Calculated properties

With HSE06 on r2SCAN geometries, we obtain for an O atom (bonded to 2 In and 2 Ga; 3.34 Å from the defect) at interstitial H (charge -1; as a hydroxyl; nearest metals Ga at 2.3 Å, In at 2.5 Å, In at 2.5 Å, In at 2.8 Å and Ga at 3.1 Å) in indium gallium oxide (amorphous, 1 In per 2 Ga) (remark: such values missed their lab check; a learned potential made the glass; metals trap two of the electrons, and in HSE06 such forms are almost never as stable as charge +1; includes a lasting rearrangement of the glass; the sign means little, as η is near 1) a NQCC C_Q for ¹⁷O of 2.16 MHz. Calculations on iodine trapped by the titanium vacancy in TiSi2 (No. 63) (I coordinated by 10 Si and 3 Ti, one Si displaced from its own site onto the Ti sublattice, vacancy formation energy included, I supplied by HI with H2 released, removed Ti referenced to elemental Ti) with DFT (r2SCAN) (remark: not checked against measurements) yield an energy of solution ΔE_sol (ZPE not included) of 8.57 eV and a heat of solution with zero-point correction of 8.59 eV. With hybrid DFT (HSE06), we obtain for Mg on Si's site next to interstitial H in β-Si3N4 (P63/m) (in its lowest form at each charge) (remark: not checked against measurements) a V_rel (q = -1, E_F = VBM) of 10.9 Å³, a relaxation volume (charge state -1, electron reservoir at the CBM) of 8.6 Å³, a linear strain dependence of the formation energy under in-plane biaxial tension on (001), defect charge -1, Fermi level pinned at the valence band edge of -228 meV/%, a rate of change of the formation energy with uniaxial-stress tensile strain along [100], q = -1, Fermi energy at the valence band edge, lowest value over orientations of -99 meV/% and an upper limit over orientations of the formation energy vs. tensile strain slope, uniaxial stress along [100], charge -1, Fermi energy at the valence band edge of -18 meV/%. Calculations on the Be_{Ga} defect in beta-Ga2O3 (No. 12) (tetrahedrally coordinated Ga site, charge state +1, free-carrier scattering neglected, defect concentration 1 × 10²⁰ cm⁻³, directionally averaged) with PBEsol (partly with r2SCAN force constants) + T-matrix and Boltzmann transport (remark: the same calculation in r2SCAN missed its lab check on dopants that give free carriers) yield a LTC at 300 K with the defect modelled solely by its mass difference ΔM of 16.2 W/m·K. Calculations on the reaction Ru(Me-amd)2(CO)2(g) + 17/3 O3(g) → Ru(s) + 6 CO2(g) + 4 HCN(g) + 7 H2O(g) (Me-amd: N,N'-dimethylacetamidinate) with CCSD(T) with measured sublimation enthalpies yield an enthalpy of reaction at 298 K of -42.55 eV. Calculations on an F atom (in F4S; bonded to S, and to La of the surface; F-S 1.58 Å, F-surface La 3.00 Å) of reacted SF6 (split into F4S (on La) and 2 × F (on La)) on unfunctionalized (0001) face of hexagonal La2O3 (coverage 0.83 × 10¹⁴ cm⁻²) with r2SCAN ΔSCF on r2SCAN+rVV10 geometries (remark: not checked against measurements; other products may be lower; a little less sure, as it converged slowly) yield a chemical shift ΔE_b of the fluorine 1s binding energy relative to fluorine bonded to sulfur in SF6 vapour of -1.79 eV and a core-hole screening part of the F 1s CLS relative to F bonded to S in an isolated SF6 molecule of -1.79 eV. Calculations on the solution-phase reaction C2H5NO2 + [WO3(C2H4NO2)(OH)]²⁻ → H2O + [WO3(C2H4NO2)2]²⁻ (solvent: water) (ligand, in any protonation state: glycinate) with ωB97M-V/SMD//B3LYP-D4 with 12 explicit outer waters (remark: not checked against measurements, and ωB97M-V/SMD's mean absolute error on binding constants is 2.5 log units) yield a decimal logarithm of the equilibrium constant K at 25 °C of -0.1 and a Δ_rG⦵(25 °C) of 0.5 kJ/mol. With optB88-vdW//rev-vdW-DF2, we obtain for CCHCHCHCC adsorbed on Ir(100) (remark: the same calculation in rev-vdW-DF2 missed its lab check) an E_form using CH4 gas and H2 gas as references of 5.80 eV. Calculations on an In atom (bonded to 6 O; 3.53 Å from the defect) at interstitial H (charge -1; as a hydroxyl; nearest metals In at 2.6 Å, In at 3.0 Å, In at 3.0 Å, In at 3.3 Å and In at 3.3 Å) in indium zinc oxide (amorphous, 5 In per 1 Zn) with HSE06 on r2SCAN geometries (remark: such values missed their lab check, which had only other elements; a learned potential made the glass; the structure isn't a minimum in HSE06; it may ionize in a larger cell; metals trap two of the electrons, and in HSE06 such forms are almost never as stable as charge +1; includes a lasting rearrangement of the glass) yield a ¹¹⁵In quadrupolar coupling constant C_Q of -183 MHz. Calculations on CH3 adsorbed on Al-terminated RuAl(100) precovered with 2.5 Me-amd per nm² (1.61 nm² cell, Me-amd: N,N'-dimethylacetamidinate) with rev-vdW-DF2 (remark: this method missed its lab check on clean surfaces; the clean surface's cell may differ in width) yield a coverage-induced change in adsorption energy from the clean surface (positive if weaker) of -0.04 eV. With r2SCAN+rVV10, we obtain for the reaction N-H* + WF6 → N-WF5* + HF (first ligand exchange) on α-cristobalite SiO2(101) with a surface NH2 density of 4.9 nm⁻² (periodic cell with a 1.63 nm² cross section) (remark: the surface is metastable, as it has a lower form) a ΔZPE (adsorbed reactants → transition state) of -0.11 eV, a ZPE(TS) − ZPE(separated reactants) of -0.01 eV, a change in zero-point energy upon adsorption, before any reaction of 0.10 eV and a zero-point energy correction to the reaction energy (separated reactants to separated products) of -0.12 eV. With G0W0@ωB97X-D3(BJ)//ωB97X-D3(BJ), we obtain for gaseous MoOCl(OMe) (name: chloro(methoxo)oxomolybdenum) (remark: not checked against measurements) an ionisation energy of occupied level 13, counted from the highest, degenerate levels grouped of 16.7 eV, an ionisation energy of occupied level 14, counted from the highest, degenerate levels grouped of 22.8 eV, an ionisation energy of occupied level 15, counted from the highest, degenerate levels grouped of 24.2 eV, an ionisation energy of occupied level 16, counted from the highest, degenerate levels grouped of 28.1 eV and an ionisation energy of occupied level 17, counted from the highest, degenerate levels grouped of 31.2 eV. With r2SCAN ΔSCF on r2SCAN+rVV10 geometries, we obtain for a Zr atom (bonded to 4 Cl, and to 2 F of the surface) of intact adsorbed ZrCl4 on F-terminated Si(100)-(2×1) (one F per dimer atom) (coverage 0.85 × 10¹⁴ cm⁻²) (remark: its lab check passed, but had no case like this; its calibration, in a metal, may not carry over; at best metastable, as a reacted form is lower; less sure, as electrons probably drifted into a level that the hole pulls down; less sure for a transition metal in a compound) a Zr 3d5/2 core ionization energy (relative to the vacuum level of the surface with no adsorbate, calibrated using one experimental peak) of 188.37 eV. Calculations on a Ga atom (bonded to 4 O; 2.37 Å from the defect) at interstitial H (charge -1; as H on metal; nearest metals In at 1.8 Å, Ga at 2.4 Å, Ga at 2.9 Å, In at 2.9 Å and Zn at 3.0 Å) in amorphous oxide with a metal composition of In:Ga:Zn = 3:2:1 with DFT (r2SCAN) (remark: such values missed their lab check; a learned potential made the glass; usually not the lowest form at this charge) yield a C_Q(⁷¹Ga) of -29.2 MHz and an EFG asymmetry parameter η of 0.51. With r2SCAN molecular dynamics, we obtain for the recoil ejection of H from the surface of monoclinic ZrO2(001) hydroxylated with 7.5 bridging OH/nm² (6.695 eV primary knock-on atom H in the topmost position, 1 H–O bond to the slab, directed along the normal toward vacuum, 1.07 nm² cell, 0 K, one simulation) a H kinetic energy perpendicular to the surface at 1.56 fs of 5.07 eV, a H kinetic energy perpendicular to the surface at 3.48 fs of 2.47 eV, a H kinetic energy perpendicular to the surface at 6.55 fs of 0.79 eV, a H kinetic energy perpendicular to the surface at 11.37 fs of 0.50 eV and a H kinetic energy perpendicular to the surface at 16.3 fs of 0.47 eV. With hybrid DFT (HSE06), we obtain for the Li_{Ga}-S_{N} associate in GaN (charge-state-specific ground-state geometry) (remark: not checked against measurements) a change in defect formation energy at -1.5% volumetric strain under hydrostatic deformation, charge state 0 of 219 meV, a change in defect formation energy at +1.5% volumetric strain under hydrostatic deformation, charge state 0 of -223 meV, a formation energy at -2% (001) biaxial strain relative to the unstrained crystal, q = 0 of 473 meV, a formation energy at +2% (001) biaxial strain relative to the unstrained crystal, q = 0 of -556 meV, a strain-induced shift in formation energy for the lowest-energy defect orientation, uniaxial stress along [100], -1% strain, q = 0 of 76 meV and a strain-induced shift in formation energy for the lowest-energy defect orientation, uniaxial stress along [100], +1% strain, q = 0 of -103 meV.